- c-BN, +1% (111) biaxial strain: PET-OMat-S (machine-learned potential) energy relative to the unstrained cell 3.577 meV/atom, mean in-plane stress, positive in tension 9.514 GPa
- fcc Ir, +2.25% shear, axes [001] and [110]: MEAM (force field) energy relative to the unstrained cell 6.028 meV/atom, shear stress 6.065 GPa
- antifluorite Rb2Se (Fm-3m), -1.5% biaxial strain in the (001) plane: PET-OMat-S+D3(BJ) (machine-learned potential) energy relative to the unstrained cell 1.617 meV/atom, mean in-plane stress, positive in tension -0.410 GPa
- lonsdaleite Si, +1.5% shear, axes [1-100] and [11-20]: LAK energy relative to the unstrained cell 1.126 meV/atom, shear stress 1.178 GPa
- N3Rb (P4/mmm), -1.5% (100) biaxial strain: DFT-r2SCAN energy relative to the unstrained cell 2.050 meV/atom, mean in-plane stress, positive in tension -0.923 GPa
- C (Fd-3m), +2% biaxial strain in the (001) plane: PBE+D3(BJ) energy relative to the unstrained cell 15.26 meV/atom, mean in-plane stress, positive in tension 20.88 GPa
- hcp Re, +2.4% (0001) biaxial strain: EAM (force field) energy relative to the unstrained cell 38.05 meV/atom, mean in-plane stress, positive in tension 16.79 GPa
- ordered In0.5Ga0.5N (R3m), uniaxially strained by +0.5% along [0001]: PET-OMAD-S (machine-learned potential) energy relative to the unstrained cell 0.283 meV/atom, uniaxial stress, positive in tension 1.330 GPa
- ordered In0.5Al0.5N (P3m1), +1.6% (0001) biaxial strain: AM05 energy relative to the unstrained cell 6.063 meV/atom, mean in-plane stress, positive in tension 4.557 GPa
- AlBP2 (R3m), +2% uniaxial strain along [11-20], other dimensions held: PET-OMat-S (machine-learned potential) energy relative to the unstrained cell 3.460 meV/atom, uniaxial stress, positive in tension 3.429 GPa
- c-AsB, uniaxially strained by +4.5% along [111]: MACE-MPA-0 (machine-learned potential) energy relative to the unstrained cell 22.41 meV/atom, uniaxial stress, positive in tension 11.59 GPa
- Ta (Im-3m), +3% biaxial strain in the (001) plane, other dimensions held: spline MEAM (force field) energy relative to the unstrained cell 43.62 meV/atom, mean in-plane stress, positive in tension 11.46 GPa